Crystal & Space group & System & Method & Remark & Result & observed \\
\hline
HgBiAlTe4 & I-4 & - & PET-OMAD-S (machine-learned potential) & - & formation energy -0.17 eV per atom & - \\
In2NiCo & P4/mmm & under biaxial strain of +2% in the (100) plane & r2SCAN & - & density of states N(E) averaged over approximately E_F ± 0.2 eV 0.434 states/eV per atom; ⟨v_F⟩ 6.062 10⁵ m/s; spin polarisation near the Fermi level -21.10 %; largest atomic spin magnetic moment 1.296 μB & - \\
MoRb3I6 & Fm-3m & 15 GPa & RPBE & - & largest atomic spin magnetic moment 2.085 μB & - \\
sphalerite (zinc sulphide) & - & - & PBEsol & - & formation energy -0.82 eV per atom & formation enthalpy = -205 kJ/mol (zincblende, 298 K) \\
NiCoMn2Sb2 & R3m & under biaxial strain of -0.8% in the (11-20) plane & MACE-MPA-0 (machine-learned potential) & - & volume per atom 16.9 A^3/atom & - \\
ordered Ta1.5Nb0.5TiC3 & Pm & under biaxial strain of +2.25% in the (001) plane & PBE & - & theoretical band gap E_g 0.00 eV & - \\
CdSnO2 & P2_1/m & in the unit cell of SnZnO2 & PBEsol0 & - & theoretical band gap E_g 1.20 eV & - \\
PdNi2 & P-3m1 & - & PBEsol & - & density of states N(E) averaged over approximately E_F ± 0.2 eV 1.669 states/eV per atom; ⟨v_F⟩ 2.570 10⁵ m/s; spin polarisation near the Fermi level -76.88 %; VRH shear modulus G 88.30 GPa; E_Hill 232.6 GPa; second-order elastic constant C11 346.3 GPa & - \\
HfPtSi & Pnma & +0.5% biaxial strain in the (001) plane & WC & - & theoretical band gap E_g 0.00 eV & - \\
hafnium monosilicide & Cmmm & initial space group Amm2 & MS2 & doubtful: it includes the strain energy of another functional's geometry & energy relative to the Cmmm phase 0.46 meV atom⁻¹ & - \\
Ni3CoSi8 & Pmmm & +2.4% uniaxial deformation along [001] & PBEsol & - & unit-cell parameter a 3.791 Å; unit cell dimension b 5.268 Å; unit cell dimension c 7.766 Å; density ρ 4.922 g cm⁻³; average nearest-neighbor distance ⟨d_NN⟩ 2.313 Å; shortest Ni nearest-neighbour distance 2.313 Å & - \\
Hf2BiLiO6 & I-42m & 16 GPa & CHGNet 0.3.0 (machine-learned potential) & - & volume per atom 12.0 A^3/atom & - \\
zinc selenite & Pbca & +2.25% uniaxial deformation along [100] & PBEsol & - & strain-induced change in total energy 1.225 meV atom⁻¹; uniaxial stress (+ tensile, − compressive) 1.481 GPa; hole effective mass (harmonic mean over directions) 3.056 mₑ & - \\
ordered Sn0.25Ge0.75S & C2/m & - & PBEsol & - & volume per atom 20.1 A^3/atom & - \\
InBSi & P6_3/mmc & - & PBEsol & - & formation energy 0.32 eV per atom & - \\
Ta2ZrC3 & C2/m & - & WC & doubtful: it includes the strain energy of another functional's geometry & total energy with respect to the C2/m configuration with 50% unlike-atom pairs -12.72 meV atom⁻¹ & - \\
In5CuS4Se4 & Cmm2 & -4.5% uniaxial deformation along [010] & RPBE & - & theoretical minimum direct energy gap 0.391 eV & - \\
TaHfN2 & P-6m2 & - & PBEsol & - & volume per atom 11.1 A^3/atom & - \\
PtLi2P2O7 & Imma & - & PBE & - & density ρ 4.033 g cm⁻³; average nearest-neighbor distance ⟨d_NN⟩ 1.658 Å; unit-cell parameter a 6.503 Å; unit cell dimension b 13.21 Å; unit cell dimension c 7.340 Å; average Pt-site bond length (4 nearest neighbors) 2.054 Å & - \\
InSbTe3 & C2/m & - & r²SCAN+D3(BJ) & - & volume per atom 31.9 A^3/atom & - \\
InGaP2 & R3m & +2% biaxial strain in the (0001) plane & PBE & - & hole effective mass (harmonic mean over directions) 0.217 mₑ; strain-induced change in total energy 7.905 meV atom⁻¹; avg. in-plane stress (+ = tension) 2.670 GPa & - \\
Co3Ir & P-6m2 & - & PET-OMat-S (machine-learned potential) & - & volume per atom 12.1 A^3/atom & - \\
Ga4As3Bi & Pmm2 & under biaxial strain of +0.75% in the (001) plane & GFN1-xTB (tight binding) & - & strain-induced change in total energy 0.620 meV atom⁻¹; avg. in-plane stress (+ = tension) 0.495 GPa & - \\
Mn3LiNaO6 & C2 & - & CHGNet 0.3.0 (machine-learned potential) & - & bulk elastic modulus 65 GPa & - \\